Crystal  Symmetry  System  Method  Remark  Result  measured
Ge7Si3  R3m  -  GFN1-xTB (tight binding)  -  computed direct gap E_g,dir 0.739 eV  -
WSSe  -  free-standing 2D crystal  HSE06  doubtful  valence band maximum below the vacuum level 5.46 eV  -
SnSi3  P3m1  -  PET-OMat-S (machine-learned potential)  -  volume per atom 23.9 A^3/atom  -
CeNO4  Cmcm  [100] axis strained uniaxially by +3%  MACE-MPA-0 (machine-learned potential)  -  volume per atom 17.5 A^3/atom  -
GaSc3AlN5  R3m  -  PBE  -  formation energy -1.34 eV atom⁻¹  -
In3P2As  Imm2  -  PBE  -  compression modulus 53 GPa  -
fluorite titanium(IV) oxide  -  -  LDA (VWN)  -  computed band gap 1.02 eV  TiO2 (phase not stated): band gap 3.0 eV (298 K)
KMg7  P-6m2  -  r2SCAN  -  volume per atom 26.3 A^3/atom  -
TiSn2Se6  P-3m1  -  PBE  doubtful: it includes the strain energy of another functional's geometry  formation energy -0.54 eV atom⁻¹  -
SrTi2SnS6  P4/mmm  -  PET-OMAD-S (machine-learned potential)  without LO-TO splitting  maximum zone-center phonon frequency (no LO-TO splitting) 402 cm-1  -
W2TiMoSe8  Pmm2  under 0.5 GPa pressure  r2SCAN+D3(BJ)  -  DOS near E_F (about ±0.4 eV) 0.244 states/eV per atom  -
SnBiSbS4  -  free-standing 2D crystal  r2SCAN  doubtful  valence band maximum below the vacuum level 6.00 eV  -